| crystal | case | theory | remark | change in transition-state energy from the clean surface, with both energies relative to the gas [eV] |
|---|---|---|---|---|
| reaction RhCp(CO)2* + O* → Rh(cyclo[CCHCHCHCH])(CO)2* + OH* on Rh(211) precovered with 7.9 O per nm² | slab cell with a surface area of 1.78 nm² | r2SCAN+rVV10//rev-vdW-DF2 | the same calculation in rev-vdW-DF2 missed its lab check on clean surfaces' barriers; the barrier may be too high, as the path starts above the reactants' lowest state; the layer rearranges into a higher form than its reference, and a lower one may exist; the slab's lower magnetic state isn't used; the clean surface's cell may differ in width | 3.57 |
| CH3OH* → CH3O* + H* step on ruthenium(10-15) carrying 1.2 preadsorbed 1,3-cyclohexadiene (chd) molecules per nm² | 1.69 nm² cell, chd: 1,3-cyclohexadiene | r2SCAN+rVV10//rev-vdW-DF2 | the same calculation in rev-vdW-DF2 missed its lab check on clean surfaces' barriers; the clean surface's cell may differ in width | 0.38 |
| elementary step HCHO(ad) → CH2(ad) + O(ad) on acac-modified Ir(111) (ligand density 3.1 nm⁻²) | 1.61 nm² cell, acac: acetylacetonate | RPBE//rev-vdW-DF2 | the layer has a lower arrangement that the search missed; the barrier may be too high, as the path starts above the reactants' lowest state; the search may have missed a lower arrangement of the layer; the clean surface's cell may differ in width | 1.41 |
| the reaction (CH3)3CNH2* → CH3C(CH2)(CH3)NH2* + H* on Mo(110) precovered with 2.3 (EtCp) per nm² | 1.75 nm² cell | optB88-vdW//rev-vdW-DF2 | the same calculation in rev-vdW-DF2 missed its lab check on clean surfaces' barriers; the clean surface's cell may differ in width | 0.65 |
| the reaction Ni(CH2CHCH2)2* → Ni(CH2CHCH2)* + CH2CHCH2* on Ni/Si-terminated NiSi(111) precovered with 7.8 Ni per nm² | 1.16 nm² cell | r2SCAN+rVV10//rev-vdW-DF2 | the same calculation in rev-vdW-DF2 missed its lab check on clean surfaces' barriers; the barrier may be far too high, as the path may not begin at the reactant's lowest pose; it binds differently on the clean surface | -1.10 |
| the reaction SiH2I2* → SiHI2* + H* on Ni-terminated δ-Ni2Si(100) (axes b < a < c) precovered with 13.4 Si per nm² | 1.05 nm² cell | optB88-vdW//rev-vdW-DF2 | the same calculation in rev-vdW-DF2 missed its lab check on clean surfaces' barriers; the surface itself rearranges; it binds differently on the clean surface | 2.08 |
| elementary step MoF6* → MoF5* + F* on the Si termination of tetragonal MoSi2(112) at 19.4 nm⁻² Mo precoverage | slab cell with a surface area of 1.24 nm² | optB88-vdW//rev-vdW-DF2 | the same calculation in rev-vdW-DF2 missed its lab check on clean surfaces' barriers; it binds differently on the clean surface; the clean surface's value is doubtful; further bonds break past the saddle | -3.22 |
| reaction Co(tmeda)Cl2* → Co(CH3N(CH2)CH2CH2N(CH3)CH3)Cl2* + H* on Si-terminated CoSi2(111) precovered with 8.1 H per nm² | 1.49 nm² cell, tmeda: tetramethylethylenediamine | rev-vdW-DF2 | this method missed its lab check on clean surfaces' barriers; the layer has a lower arrangement that the search missed; the barrier may be far too high, as the path may not begin at the reactant's lowest pose; the clean surface was searched harder than the layer; the clean surface's value is doubtful | 0.93 |
| Si2H6* → 2 SiH3* on Br-precovered, Si-terminated NbSi2(10-12) (6.5 Br nm⁻²) | slab cell with a surface area of 1.53 nm² | r2SCAN+rVV10//rev-vdW-DF2 | the same calculation in rev-vdW-DF2 missed its lab check on clean surfaces' barriers; the surface itself rearranges; the layer rearranges into a higher form than its reference, and a lower one may exist; only an estimate, as no saddle converged; it binds differently on the clean surface; the clean surface's value is doubtful | 2.24 |
| Ni(CH2CHCH2)2_ads + H_ads → Ni(CH2CHCH2)_ads + CH3CHCH2_ads on mixed Al/Ni-terminated NiAl(110) pre-covered with 10.7 H per nm² | slab cell with a surface area of 0.94 nm² | optB88-vdW//rev-vdW-DF2 | the same calculation in rev-vdW-DF2 missed its lab check on clean surfaces' barriers; the layer rearranges into a higher form than its reference, and a lower one may exist; the clean surface was searched harder than the layer | 0.77 |
| TaCl(ads) → Ta(ads) + Cl(ads) on TaSi2(10-12) (Si termination) with 15.7 Si nm⁻² preadsorbed | slab cell with a surface area of 1.53 nm² | optB88-vdW//rev-vdW-DF2 | the same calculation in rev-vdW-DF2 missed its lab check on clean surfaces' barriers; the layer has a lower arrangement that the search missed; the surface itself rearranges; the layer rearranges into a higher form than its reference, and a lower one may exist; the layer is metastable; only an estimate, as no saddle converged | -1.06 |
| dissociation of adsorbed SiH3 into SiH2* and H* on the Ru/Si-terminated (110) surface of CsCl-type RuSi at an extra Si precoverage of 14.4 nm⁻² | slab cell with a surface area of 0.97 nm² | r2SCAN+rVV10//rev-vdW-DF2 | the same calculation in rev-vdW-DF2 missed its lab check on clean surfaces' barriers; the barrier may be too high, as the path starts above the reactants' lowest state | 1.17 |
| elementary step SiH4* → SiH3* + H* on the Si termination of NiSi2(111) at 13.0 nm⁻² Ni precoverage | slab cell with a surface area of 1.15 nm² | r2SCAN+rVV10//rev-vdW-DF2 | the same calculation in rev-vdW-DF2 missed its lab check on clean surfaces' barriers; it binds differently on the clean surface | -2.36 |
| the reaction SiH3Cl* → SiH3* + Cl* on Co/Si-terminated CoSi(100) precovered with 13.7 Si per nm² | 1.17 nm² cell | optB88-vdW//rev-vdW-DF2 | the same calculation in rev-vdW-DF2 missed its lab check on clean surfaces' barriers; it binds differently on the clean surface | 1.34 |
| reaction Al(CH3)2Cl* → Al(CH3)2* + Cl* on Al-terminated γ-TiAl(110) precovered with 8.8 CH3 per nm² | slab cell with a surface area of 1.37 nm² | optB88-vdW//rev-vdW-DF2 | the same calculation in rev-vdW-DF2 missed its lab check on clean surfaces' barriers; the layer has a lower arrangement that the search missed; the barrier may be too high, as the path starts above the reactants' lowest state; the saddle has no imaginary mode on a rigid slab; the surface itself rearranges; counts from the reactant's rearranged layer; the top may be too high, as its layer is in a higher form than the reactant's; the search may have missed a lower arrangement of the layer; may include a further rebuilding of the surface; the layer is metastable; it binds differently on the clean surface | 2.21 |
| the reaction TiBr4* + H* → TiBr3* + HBr* on Al-terminated Al3Ti(110) precovered with 17.1 H per nm² | 1.4 nm² cell | RPBE//rev-vdW-DF2 | the barrier may be too high, as the path starts above the reactants' lowest state; the layer rearranges into a higher form than its reference, and a lower one may exist; the search may have missed a lower arrangement of the layer; it binds differently on the clean surface; the clean surface's value is doubtful | 2.14 |